Simulation summary

Cd5SeS4 in Cmc2_1 by r2SCAN+rVV10 => formation energy -0.8 eV/atom
NaNi2IO6 in R-3, temperature: 300 by Boltzmann equation in r2SCAN+U (remark: without scattering by spins) => mean lattice thermal conductivity in r2SCAN+U at 300 K 8.29 W/(m K), lattice thermal conductivity in its worst direction at 300 K by the Boltzmann equation in r2SCAN+U 1.08 W/(m K), ratio of the best direction's lattice thermal conductivity to the worst's at 300 K by the Boltzmann equation in r2SCAN+U 10.97
bismuth molybdenum oxide Bi6MoO12 in R-3 by r2SCAN+rVV10 => largest acousto-optic figure of merit for longitudinal sound 109.04 10⁻¹⁵ s³/kg, largest Brillouin figure n⁷p²/ρv 2041.9 10⁻⁹ m² s/kg, change of the mean refractive index with pressure 20.99 10⁻³ per GPa, largest stress-optic coefficient 64.6 per TPa
Ti4GeN2 in Cmcm by isotropic Eliashberg theory in r2SCAN => superconducting temperature by isotropic Eliashberg theory 0.1 K
211 MAX phase Ta2AlC by r²SCAN => volume 14 Å³/atom
Cu6MoO8 in Pm-3 by r²SCAN (remark: the magnetic order is undecided) => net magnetic moment 0.0 μB/atom
calcium nickel oxide Ca2Ni3O8 in C2/m, temperature: 300 by HSE06 => lattice thermal conductivity in its best direction at 300 K by the Boltzmann equation in HSE06 25.51 W/(m K), mean lattice thermal conductivity with one isotope of each element at 300 K by the Boltzmann equation in HSE06 21.37 W/(m K), share of the heat-carrying phonons' scattering that is by four-phonon collisions at 300 K by the Boltzmann equation in HSE06 2.5 %, free path beyond which half of the heat is carried at 300 K by the Boltzmann equation in HSE06 73.0 nm, lattice thermal conductivity along a at 300 K by the Boltzmann equation in HSE06 15.43 W/(m K), lattice thermal conductivity along b at 300 K by the Boltzmann equation in HSE06 22.53 W/(m K)
La-Mg-Al compound LaMg8Al4 in I4/mmm by r²SCAN => root-mean-square Fermi velocity 6.76 10⁵ m/s, plasma frequency along a 3.90 eV, plasma frequency along b 3.90 eV, plasma frequency along c 6.10 eV
zirconium tantalum oxide ZrTaO4 in P2_1/c by r²SCAN => volume 12 Å³/atom
yttrium zinc silicide YZnSi in P6_3/mmc by r2SCAN, with independent particles => film's extinction coefficient k at 248 nm 2.49, film's refractive index n at 248 nm 2.06
thallium dysprosium chloride TlDyCl4 in C2/c by r2SCAN+rVV10 => highest vibration at Γ, without the longitudinal shift 283 cm⁻¹, scattering efficiency of the strongest Raman line between 120 and 400 cm⁻¹ 98.4 10⁻⁹ per cm and steradian, share of the strongest Raman line between 120 and 400 cm⁻¹ in the spectrum's area 17 %, scattering efficiency of all the Raman lines between 120 and 400 cm⁻¹, longitudinal ones aside 298.9 10⁻⁹ per cm and steradian
tin iridium oxide SnIrO4 in Cmmm by r²SCAN => density 9.04 g/cm³, energy above competing phases 94 meV/atom, cohesive energy 4.94 eV/atom, states at Fermi level 0.14 per eV per atom